formula	symmetry	method	shear modulus [GPa]	Young's modulus [GPa]
InSbTe<sub>3</sub>	P2<sub>1</sub>/m, monoclinic	r2SCAN+rVV10	9	23
Y<sub>4</sub>CoGa<sub>12</sub>	Im-3m, cubic	r²SCAN	60	146
D022-Mn<sub>3</sub>Ge	-	r²SCAN	43	111
aluminum arsenite	R-3, rhombohedral	r²SCAN	31	74
vanadium(III) oxide chloride	Pmmn, orthorhombic	r²SCAN	21	51
Pb31TcSe32	I4/mmm	r2SCAN+rVV10	30	76
Mn<sub>11</sub>Pb<sub>8</sub>	Pnma, orthorhombic	r²SCAN	19	51
Gd11Ni4In9	Cmmm	r²SCAN	34	88
Li<sub>2</sub>BaAu	R3m, rhombohedral	r2SCAN+rVV10	12	31
Ce2FeO5	Pnma	r²SCAN	55	147
BaAuSb	P6<sub>3</sub>/mmc, hexagonal	r²SCAN	29	74
Mg2PdGa3	Cm	r²SCAN	25	67
TaW<sub>7</sub>	Im-3m, cubic	r2SCAN+rVV10	151	389
Ga<sub>3</sub>AsTe<sub>2</sub>Se	Cm, monoclinic	r2SCAN+rVV10	28	69
ScNi<sub>2</sub>Ge<sub>3</sub>	I4/mmm, tetragonal	r²SCAN	33	88
InTa<sub>2</sub>S<sub>4</sub>	Imm2, orthorhombic	r2SCAN+rVV10	32	81
Al<sub>3</sub>Si	Pm-3m, cubic	r²SCAN	23	63
K<sub>2</sub>GeOS<sub>2</sub>	Cmc2<sub>1</sub>, orthorhombic	r²SCAN	12	31
Heusler Ni<sub>2</sub>NbGa	Fm-3m, cubic	PBEsol	44	124
spinel cadmium thioaluminate	Fd-3m, cubic	r2SCAN+rVV10	36	95
tin(IV) selenide	I4/mcm, tetragonal	r2SCAN+rVV10	21	56
Be<sub>8</sub>Al<sub>8</sub>RuSi<sub>7</sub>N<sub>24</sub>	P1, triclinic	r²SCAN	149	364
zirconium tungstate	P2<sub>1</sub>3, cubic	r2SCAN+rVV10	31	85
Na<sub>3</sub>SrMnN<sub>3</sub>	R-3, rhombohedral	r²SCAN	35	88
GaV<sub>3</sub>O<sub>9</sub>	C2/c, monoclinic	r²SCAN	30	74
CaW<sub>15</sub>Rh<sub>48</sub>	Fmm2, orthorhombic	PBEsol	154	396
Ca<sub>2</sub>InOsO<sub>6</sub>	P2<sub>1</sub>/c, monoclinic	r²SCAN	75	196
Sc<sub>6</sub>SbS<sub>5</sub>	C2/m, monoclinic	r²SCAN	55	139
BiIn<sub>3</sub>Te<sub>2</sub>	I4/mmm, tetragonal	r2SCAN+rVV10	23	60
Sc<sub>3</sub>TaN<sub>4</sub>	Cmmm, orthorhombic	r²SCAN	188	450
Ca<sub>2</sub>Pd<sub>3</sub>Al	R-3m, rhombohedral	PBEsol	41	107
elpasolite Cs<sub>2</sub>NaSmF<sub>6</sub>	-	r²SCAN	20	51